A neutral v(In) center (next to 5 In) in BaZnIn6 [P4/mmm] (32-atom host supercell) was studied in HSE06, where its density of states within about 0.4 eV of the Fermi energy equals 0.272 states/eV per atom.